DFT results

* ordered Ta$_{0.25}$Nb$_{0.75}$N (Imm2), (100) face, t$_{film}$ = 5.9 Å: LDA electronic density of states near the Fermi level (within about 0.2 eV) 0.632 states/eV per atom
* intermetallic TiAu$_{2}$, (001)-oriented film, around 13 angstroms thick, outermost gold swapped out for silver: LDA (VWN) electronic density of states near the Fermi level (within about 0.2 eV) 1.294 states/eV per atom, maximum local spin moment 0.000 Bohr magnetons